First-principles data

r2SCAN+rVV10 gives ZnCuNiLiSb2 (P4/nmm) a total magnetic moment per atom of 0.00 Bohr magnetons per atom. r2SCANh gives Ag8AsP7N16 (P-4) a total magnetic moment per atom of 0.00 Bohr magnetons per atom. r²SCAN gives Al4Si3O12 (P2_12_12) a total magnetic moment per atom of 0.00 Bohr magnetons per atom. r²SCAN predicts that Al2TeO6 (P4_2/mnm) has a total magnetic moment per atom of 0.00 Bohr magnetons per atom. HSE gives In2Tl2K2RbI7 (I4/mmm) a total magnetic moment per atom of 0.00 Bohr magnetons per atom. r2SCAN+U gives Cs4CoFe4AlGe6O24 (P-1) (remark: the magnetic order is undecided) a total magnetic moment per atom of 0.15 Bohr magnetons per atom. r2SCAN+rVV10 predicts that K6MgTa2P6O24 (P3) has a total magnetic moment per atom of 0.00 Bohr magnetons per atom. r²SCAN gives CuBaB2O5 (C2) (remark: the magnetic order is undecided) a total magnetic moment per atom of 0.11 Bohr magnetons per atom.